compound	symmetry	theory	remark	result	measured
TiTaMo6	No. 38	DFT (r2SCAN)	-	crystal density 10.54 g/cm³; mean nearest-neighbor separation 2.728 Å; a-axis lattice constant 4.484 Å; unit-cell edge length b 6.329 Å; unit-cell edge length c 8.932 Å; average nearest-neighbor distance at the 8-coordinate Mo site 2.739 Å	-
MgGeAsP	No. 24	DFT (r2SCAN)	-	crystal density 3.620 g/cm³; mean nearest-neighbor separation 2.416 Å; a-axis lattice constant 5.811 Å; unit-cell edge length b 5.892 Å; unit-cell edge length c 10.87 Å; avg. distance from P to its 4 NNs 2.448 Å	-
BaSrLa2F10	No. 5	DFT (r2SCAN)	-	crystal density 5.204 g/cm³; mean nearest-neighbor separation 2.443 Å; a-axis lattice constant 4.453 Å; unit-cell edge length b 16.51 Å; unit-cell edge length c 6.022 Å; β (conventional cell) 92.69 °	-
Mg2Zn2S2SeTe	No. 6	DFT (r2SCAN)	-	crystal density 3.854 g/cm³; mean nearest-neighbor separation 2.424 Å; a-axis lattice constant 6.603 Å; unit-cell edge length b 4.126 Å; unit-cell edge length c 7.117 Å; β (conventional cell) 90.28 °	-
KHSe	I4mm	r2SCAN+rVV10	-	crystal density 2.415 g/cm³; mean nearest-neighbor separation 1.917 Å; a-axis lattice constant 4.668 Å; unit-cell edge length c 7.514 Å; average nearest-neighbor distance at the 10-coordinate K site 3.315 Å	-
Zr6C2O	P-31m	DFT (r2SCAN)	-	crystal density 6.424 g/cm³; mean nearest-neighbor separation 2.304 Å; a-axis lattice constant 5.729 Å; unit-cell edge length c 5.341 Å; average nearest-neighbor distance at the 6-coordinate O site 2.316 Å	-
MgCd3S2TeSe	No. 8	DFT (r2SCAN)	-	crystal density 4.713 g/cm³; mean nearest-neighbor separation 2.561 Å; a-axis lattice constant 8.602 Å; unit-cell edge length b 8.576 Å; unit-cell edge length c 7.400 Å; β (conventional cell) 125.3 °	-
GaIn2B2N5	No. 8	DFT (r2SCAN)	-	crystal density 6.360 g/cm³; mean nearest-neighbor separation 1.747 Å; a-axis lattice constant 15.55 Å; unit-cell edge length b 3.007 Å; unit-cell edge length c 4.563 Å; β (conventional cell) 106.8 °	-
Ta2NbAsB2	No. 38	DFT (r2SCAN)	-	crystal density 10.58 g/cm³; mean nearest-neighbor separation 2.383 Å; a-axis lattice constant 3.174 Å; unit-cell edge length b 9.899 Å; unit-cell edge length c 5.510 Å; average nearest-neighbor distance at the 6-coordinate B site 2.387 Å	-
TiV2	No. 65	DFT (r2SCAN)	-	crystal density 5.696 g/cm³; mean nearest-neighbor separation 2.561 Å; a-axis lattice constant 4.343 Å; unit-cell edge length b 13.14 Å; unit-cell edge length c 3.060 Å; mean first-shell distance at the V site 2.691 Å	-
SbVO4	No. 141	DFT (r2SCAN)	-	crystal density 4.854 g/cm³; mean nearest-neighbor separation 1.814 Å; a-axis lattice constant 7.128 Å; unit-cell edge length c 6.375 Å; average nearest-neighbor distance at the 8-coordinate Sb site 2.383 Å	SbVO4 (P42/mnm): density = 5980 kg/m³
Zn2Sn2BiP2As	No. 5	DFT (PBEsol)	-	crystal density 5.821 g/cm³; mean nearest-neighbor separation 2.467 Å; a-axis lattice constant 13.24 Å; unit-cell edge length b 5.822 Å; unit-cell edge length c 5.894 Å; β (conventional cell) 116.3 °	-
Be5MgS4Te2	No. 156	DFT (PBEsol)	-	crystal density 3.466 g/cm³; mean nearest-neighbor separation 2.195 Å; a-axis lattice constant 3.696 Å; unit-cell edge length c 18.34 Å; average nearest-neighbor distance at the 4-coordinate Be site 2.256 Å	-
Hf2MnNi	No. 71	DFT (r2SCAN)	-	crystal density 12.53 g/cm³; mean nearest-neighbor separation 2.725 Å; avg. distance from Ni to its 8 NNs 2.726 Å	-
SrIrCuZn	R3m	DFT (r2SCAN)	-	crystal density 8.000 g/cm³; mean nearest-neighbor separation 2.609 Å; a-axis lattice constant 4.315 Å; unit-cell edge length c 15.78 Å; average nearest-neighbor distance at the 6-coordinate Ir site 2.537 Å	-
NiAsS4	C2/m	r2SCAN+rVV10	-	crystal density 3.955 g/cm³; mean nearest-neighbor separation 2.292 Å; a-axis lattice constant 11.61 Å; unit-cell edge length b 3.354 Å; unit-cell edge length c 5.724 Å; β (conventional cell) 99.47 °	-
SrCa2Bi2	No. 164	DFT (r2SCAN)	-	crystal density 5.088 g/cm³; mean nearest-neighbor separation 3.242 Å; a-axis lattice constant 5.213 Å; unit-cell edge length c 8.124 Å; average nearest-neighbor distance at the 7-coordinate Bi site 3.358 Å	-
BePb2S3	No. 71	DFT (r2SCAN)	-	crystal density 6.585 g/cm³; mean nearest-neighbor separation 2.558 Å; a-axis lattice constant 3.647 Å; unit-cell edge length b 5.797 Å; unit-cell edge length c 12.40 Å; average nearest-neighbor distance at the 6-coordinate Be site 2.540 Å	-
AgHg2InSeS3	Cm	DFT (r2SCAN)	-	crystal density 6.336 g/cm³; mean nearest-neighbor separation 2.512 Å; a-axis lattice constant 15.32 Å; unit-cell edge length b 4.203 Å; unit-cell edge length c 7.283 Å; β (conventional cell) 116.7 °	-
WRu	No. 65	DFT (r2SCAN)	-	crystal density 16.01 g/cm³; mean nearest-neighbor separation 2.618 Å; a-axis lattice constant 6.063 Å; unit-cell edge length b 6.765 Å; unit-cell edge length c 2.882 Å; average nearest-neighbor distance at the 14-coordinate W site 2.883 Å	-
AgF2H	No. 194	DFT (r2SCAN)	-	crystal density 4.363 g/cm³; mean nearest-neighbor separation 1.466 Å; average nearest-neighbor distance at the 6-coordinate Ag site 2.460 Å	-
Cd3InAlS6	No. 160	r2SCAN+D3(BJ)	-	crystal density 4.395 g/cm³; mean nearest-neighbor separation 2.473 Å; a-axis lattice constant 3.927 Å; unit-cell edge length c 56.99 Å; average nearest-neighbor distance at the 4-coordinate Cd site 2.505 Å	-
Cr2Se3S	Cm	rVV10	doubtful	crystal density 5.378 g/cm³; mean nearest-neighbor separation 2.388 Å; a-axis lattice constant 26.09 Å; unit-cell edge length b 3.221 Å; unit-cell edge length c 5.603 Å; β (conventional cell) 101.9 °	-
Cd6S5Te	No. 156	DFT (r2SCAN)	-	crystal density 4.953 g/cm³; mean nearest-neighbor separation 2.569 Å; a-axis lattice constant 4.240 Å; unit-cell edge length c 20.72 Å; average nearest-neighbor distance at the 4-coordinate Cd site 2.598 Å	-
Mg2HgN2	No. 139	DFT (r2SCAN)	-	crystal density 7.122 g/cm³; mean nearest-neighbor separation 2.108 Å; a-axis lattice constant 3.137 Å; unit-cell edge length c 13.13 Å	-
La3YP4	Pm-3m	DFT (r2SCAN)	-	crystal density 4.890 g/cm³; mean nearest-neighbor separation 2.990 Å; a-axis lattice constant 5.979 Å; avg. distance from La to its 6 NNs 2.990 Å; avg. distance from Y to its 6 NNs 2.990 Å	-
CsY2TlS4	P-6m2	hybrid DFT (HSE06)	-	crystal density 4.839 g/cm³; mean nearest-neighbor separation 2.912 Å; a-axis lattice constant 4.051 Å; unit-cell edge length c 15.53 Å; average nearest-neighbor distance at the 3-coordinate S site 2.762 Å	-
AlIn3S8	No. 8	r2SCAN+D3(BJ)	-	crystal density 3.995 g/cm³; mean nearest-neighbor separation 2.324 Å; a-axis lattice constant 21.26 Å; unit-cell edge length b 3.671 Å; unit-cell edge length c 6.798 Å; β (conventional cell) 100.3 °	-
InSi	No. 63	DFT (r2SCAN)	-	crystal density 5.354 g/cm³; mean nearest-neighbor separation 2.590 Å; a-axis lattice constant 5.433 Å; unit-cell edge length b 8.706 Å; unit-cell edge length c 3.749 Å; average nearest-neighbor distance at the 6-coordinate In site 3.008 Å	-
SrPdAg	P-6m2	DFT (r2SCAN)	-	crystal density 6.718 g/cm³; mean nearest-neighbor separation 2.890 Å; a-axis lattice constant 4.611 Å; unit-cell edge length c 4.053 Å; average nearest-neighbor distance at the 3-coordinate Pd site 2.662 Å	-
zincblende tin carbide	-	DFT (r2SCAN)	-	crystal density 6.746 g/cm³; mean nearest-neighbor separation 2.186 Å; avg. distance from C to its 4 NNs 2.186 Å; avg. distance from Sn to its 4 NNs 2.186 Å	-
Ti6Nb3NiPd2	No. 65	DFT (r2SCAN)	-	crystal density 7.218 g/cm³; mean nearest-neighbor separation 2.721 Å; a-axis lattice constant 4.478 Å; unit-cell edge length b 13.43 Å; unit-cell edge length c 6.407 Å; avg. distance from Pd to its 8 NNs 2.740 Å	-